At the r²SCAN level, Ga₄AlB₃As₈ in Pmm2, #25 shows a hole mass (harmonic mean over directions) of 0.177 m_e.
At the r2SCAN+D3(BJ) level, C₉H₅N in P1̄, #2 (2 GPa) shows a hole mass (harmonic mean over directions) of 2.836 m_e.